[r2SCAN + T-matrix and Boltzmann transport] indium gallium zinc oxide (ZnInGaO4) [No. 160], As_Ga, ordered model, q = +2, n_def = 1×10²⁰ cm⁻³, without phonon-carrier scattering (remark: this method missed its lab check on dopants that give free carriers; the defect's scattering is probably a little low; the real, disordered material conducts heat much less well): lattice thermal conductivity at 300 K (perpendicular to c) = 24.3 W/(m K), lattice thermal conductivity at 300 K (along c) = 18.6 W/(m K)
[r2SCAN + T-matrix and Boltzmann transport] zincblende gallium phosphide, B_P, charge state -2, free-carrier scattering neglected (remark: this method missed its lab check on dopants that give free carriers; the defect's scattering is probably a little low): lattice thermal conductivity at 300 K (1e17 defects/cm³) = 104 W/(m K), lattice thermal conductivity at 300 K (1e18 defects/cm³) = 103 W/(m K), lattice thermal conductivity at 300 K (1e19 defects/cm³) = 101 W/(m K), lattice thermal conductivity at 300 K (1e20 defects/cm³) = 82.2 W/(m K), lattice thermal conductivity at 300 K (1e21 defects/cm³) = 43.6 W/(m K)
[HSE06 (partly with r2SCAN force constants) + T-matrix and Boltzmann transport] 4H-silicon carbide, Au_Si, 4H phase, 1×10²⁰ defects/cm³ on Si h sites, -1 charge state, spin moment 2 μB each, excluding scattering by free carriers, isotropic average (remark: the same calculation in r2SCAN missed its lab check on dopants that give free carriers; the defect's scattering is probably a little low; leaves out scattering by the defect's spin or reorientation; from a small supercell, whose images affect the defect strongly; the force constants are rough): lattice thermal conductivity at 300 K (with only the defect's force-constant change) = 157 W/(m K)
[PBEsol (partly with r2SCAN force constants) + T-matrix and Boltzmann transport] BN [F-43m], P on N's site, neutral (remark: the same calculation in r2SCAN missed its lab check): lattice thermal conductivity at 300 K (1e17 defects/cm³) = 868 W/(m K), lattice thermal conductivity at 300 K (1e18 defects/cm³) = 857 W/(m K), lattice thermal conductivity at 300 K (1e19 defects/cm³) = 782 W/(m K), lattice thermal conductivity at 300 K (1e20 defects/cm³) = 529 W/(m K), lattice thermal conductivity at 300 K (1e21 defects/cm³) = 247 W/(m K)
[HSE06 (partly with r2SCAN force constants) + T-matrix and Boltzmann transport] wurtzite aluminum nitride, Mn_i, charge state +1, free-carrier scattering neglected, defect concentration 1 × 10²⁰ cm⁻³, directionally averaged (remark: the same calculation in r2SCAN missed its lab check on dopants that give free carriers; the defect's scattering is probably a little low): lattice thermal conductivity at 300 K (with only the defect's force-constant change, as if it had no mass) = 238 W/(m K)
[HSE06 (partly with r2SCAN force constants) + T-matrix and Boltzmann transport] zinc-blende GaAs [F-43m], Cl on As's site, charge +2, no free-carrier scattering, 1e20 defects/cm³ (remark: the same calculation in r2SCAN missed its lab check on dopants that give free carriers; rough, as a distortion around the defect is nearly unstable): lattice thermal conductivity at 300 K (with only the defect's mass change) = 42.3 W/(m K)
[PBEsol (partly with r2SCAN force constants) + T-matrix and Boltzmann transport] silicon-I, Br_Si, charge state +1, free-carrier scattering neglected (remark: the same calculation in r2SCAN missed its lab check on dopants that give free carriers; rough, as it's largely extrapolated to long waves; rough, as its electronic state depends on the k-points): lattice thermal conductivity at 300 K (1e21 defects/cm³) = 18.3 W/(m K)
[HSE06 (partly with r2SCAN force constants) + T-matrix and Boltzmann transport] w-indium nitride, Ga_In, 1 × 10²⁰ neutral defects per cubic centimeter (remark: the same calculation in r2SCAN missed its lab check): lattice thermal conductivity at 300 K (perpendicular to c) = 83.2 W/(m K), lattice thermal conductivity at 300 K (along c) = 86.3 W/(m K)
[r2SCAN + T-matrix and Boltzmann transport] alpha-Al2O3 [R-3c], interstitial Zn, charge +2, no free-carrier scattering, averaged over directions (remark: this method missed its lab check on dopants that give free carriers; the defect's scattering is probably a little low): lattice thermal conductivity at 300 K (1e17 defects/cm³) = 39.5 W/(m K), lattice thermal conductivity at 300 K (1e18 defects/cm³) = 39.3 W/(m K), lattice thermal conductivity at 300 K (1e19 defects/cm³) = 37.8 W/(m K), lattice thermal conductivity at 300 K (1e20 defects/cm³) = 29.2 W/(m K), lattice thermal conductivity at 300 K (1e21 defects/cm³) = 14.7 W/(m K)
[PBEsol (partly with r2SCAN force constants) + T-matrix and Boltzmann transport] beta-silicon nitride, As_N, neutral arsenic relaxed away from the 6h nitrogen position, 1×10²⁰ defects per cm³, mean over crystal directions (remark: the same calculation in r2SCAN missed its lab check; may not be converged in the phonon mesh; this method makes the pure crystal's conductivity far too high): lattice thermal conductivity at 300 K (with only the defect's mass change) = 84.0 W/(m K), lattice thermal conductivity at 300 K (with only the defect's force-constant change) = 87.0 W/(m K)
[r2SCAN + T-matrix and Boltzmann transport] carbon (C) [No. 227], Cd_C, q = +1, 3 unpaired spins, without phonon-carrier scattering (remark: this method missed its lab check on dopants that give free carriers; leaves out scattering by the defect's spin or reorientation; rough, as it's largely extrapolated to long waves): lattice thermal conductivity at 300 K (1e21 defects/cm³) = 113 W/(m K)
[HSE06 (partly with r2SCAN force constants) + T-matrix and Boltzmann transport] zincblende boron phosphide [No. 216], Al_i, charge state +3, free-carrier scattering neglected, defect concentration 1 × 10²⁰ cm⁻³ (remark: the same calculation in r2SCAN missed its lab check on dopants that give free carriers; from a small supercell, whose images affect the defect strongly): lattice thermal conductivity at 300 K (with only the defect's force-constant change, as if it had no mass) = 336 W/(m K)